Simulation summary

DFT-PBEsol run on Ca2GaIO6 (R3) (remark: without LO-TO splitting) finished: maximum zone-center phonon frequency (no LO-TO splitting) = 686 cm^-1
DFT-HSE06 run on trigonal In2AlNAs2 (No. 156), at the lattice parameters of In2AlNSb2 (remark: without LO-TO splitting) finished: maximum zone-center phonon frequency (no LO-TO splitting) = 614 cm^-1
DFT-PBEsol run on tetragonal YGa4N5 (yttrium gallium nitride) (No. 87) (remark: without LO-TO splitting) finished: maximum zone-center phonon frequency (no LO-TO splitting) = 673 cm^-1
DFT-PBEsol run on tetragonal ZnAl2Te4 (zinc aluminum telluride) (No. 111) (remark: without LO-TO splitting) finished: maximum zone-center phonon frequency (no LO-TO splitting) = 352 cm^-1